TaSeS in P2/m was studied in HSE12s, where its calculated band gap equals 0.00 eV. Experimentally, TaSeS (1T, P-3m1) has a band gap of 0 eV (a metal, no gap). GaP in P42/mnm was studied in DD-r2SCANH, where its calculated band gap equals 1.93 eV. When GaP (zincblende, F-43m) is measured, the band gap is 2.25 eV (indirect). Within SOGGA11, Ti4InAl in P-6m2 is found to have a calculated band gap of 0.00 eV. Within rev-vdW-DF2, LuCoIrGe2 in I-4m2 ((001) in-plane biaxial strain of -1.5%) is found to have a calculated band gap of 0.00 eV. Mn2N in P63/mmc was studied in HISS, where its calculated band gap equals 0.00 eV. MgZn2S3 in P3m1 was studied in LDA, where its calculated band gap equals 2.45 eV. Within HSE06, Ca2Zn2SiGe in P-6m2 is found to have a calculated band gap of 0.00 eV. LaSc2F3At6 in Cm was studied in HSE06+D3(BJ), where its calculated band gap equals 2.15 eV. Within vdW-DF2, CrRh2 in P6_3/mmc is found to have a calculated band gap of 0.00 eV. Within r2SCAN+D3(BJ)-ATM, VTi2Se6 in R-3 is found to have a calculated band gap of 0.00 eV. Within HSE06, SbLaO3 in R3m is found to have a calculated band gap of 4.78 eV. Within HSE06, SrPdF6 in Fm-3m ((001) in-plane biaxial strain of +3%) is found to have a calculated band gap of 4.42 eV.